{"formula": "an S vacancy near the interface of amorphous Al2O3 on monolayer MoS2", "case": "1.5 Å into the monolayer MoS2 from interface 1, at a site bonded to 3 Mo, Fermi level at the VBM of monolayer MoS2, against orthorhombic S8", "xc": "HISS", "remark": "one site in one model; not checked against measurements", "formation energy for a defect charge of +1 [eV]": 3.11, "formation energy for a defect charge of 0 [eV]": 3.18, "formation energy for a defect charge of -2 [eV]": 6.29}
{"formula": "Ge", "case": "Bi–Bi defect pair (Bi_{Ge}–Bi_{Ge}), minimum-energy configuration at every charge state", "xc": "HSE06", "remark": "the pair may not be bound", "ΔV_rel (q = +2, EF = EV) [Å^3]": 34.9, "relaxation volume of the defect with charge +2, electron chemical potential at the CBM [Å^3]": 51.1, "sensitivity of the defect formation energy to biaxial tensile strain in the (001) plane, charge state +2, electron chemical potential at the VBM [meV/%]": -205, "strain derivative of the defect formation energy for uniaxial stress along [110] (tensile strain positive), charge state +2, EF at the VBM, minimum over defect orientations [meV/%]": -106, "max ∂E_form/∂ε for [110] uniaxial stress, tension positive, maximum taken over orientations, charge state q = +2, εF = VBM [meV/%]": -94}
{"formula": "amorphous In-Ga-Zn oxide (In:Ga:Zn = 2:1:2)", "case": "O atom (bonded to 1 In, 1 Ga and 1 Zn; 3.73 Å from the defect) at an O vacancy holding one H (charge -1; as H on metal; the missing O was bonded to 2 In and 2 Zn; nearest metals In at 2.0 Å, Zn at 2.0 Å, In at 2.1 Å, Zn at 2.3 Å and Ga at 3.4 Å)", "xc": "r2SCAN", "remark": "not checked against measurements; a learned potential made the glass; it may ionize in a larger cell; metals trap two of the electrons, and in HSE06 such forms are almost never as stable as charge +1; without the cell's charged background, about 0.2 eV higher per unit of positive charge; with the core hole its sign may differ", "ΔEB(O 1s, initial state) with respect to the pristine-film O average [eV]": -0.14, "initial-state chemical shift of the O 1s XPS binding energy from the same atom's defect-free value [eV]": -0.03}
{"formula": "Pca2₁ Hf0.5Zr0.5O2 with Sc on 9.38% and P on 9.38% of the cation sites", "case": "unstressed, disorder represented by a single Hf13Zr13Sc3P3O64 quasirandom cell", "xc": "PBEsol", "remark": "not checked against measurements", "ε∞ (mean)": 5.07}